{"formula": "Rb₂Cr₂O₇", "sg": "C2/c", "case": "ε_[010] = +1.5%, uniaxial", "xc": "LDA", "longest distance from Rb to its first shell of neighbours [Å]": 3.037, "mean transverse strain [%]": -0.200}
{"formula": "rubidium-intercalated graphite (RbC₈)", "xc": "r2SCAN", "longest distance from Rb to its first shell of neighbours [Å]": 3.186}
{"formula": "Rb2MoO4", "sg": "C2/m", "case": "+1.5% uniaxial strain along [100]", "xc": "PBEsol", "longest distance from Rb to its first shell of neighbours [Å]": 3.262, "mean transverse strain [%]": -0.453}
{"formula": "Rb₂NiTe₂", "sg": "Immm", "case": "ε_[010] = -1%, uniaxial", "xc": "PBE", "longest distance from Rb to its first shell of neighbours [Å]": 4.640, "mean transverse strain [%]": 0.219}
{"formula": "Cs₃KRb₂Cl₃Br₃", "sg": "Cmm2", "xc": "PBE", "longest distance from Rb to its first shell of neighbours [Å]": 4.335}
{"formula": "K3RbSeTe4", "sg": "Imm2", "case": "-1% biaxial strain in the (001) plane", "xc": "PBE", "remark": "doubtful", "longest distance from Rb to its first shell of neighbours [Å]": 3.765}
{"formula": "Rb₂CaHfSe₄", "sg": "C2/m", "case": "ε_[100] = +2.4%, uniaxial", "xc": "PBEsol", "longest distance from Rb to its first shell of neighbours [Å]": 3.455, "mean transverse strain [%]": -0.579}
{"formula": "RbKCu2O4", "sg": "Amm2", "case": "+1.6% biaxial strain in the (001) plane", "xc": "PBEsol", "longest distance from Rb to its first shell of neighbours [Å]": 2.908, "strain normal to the (001) plane [%]": -1.160}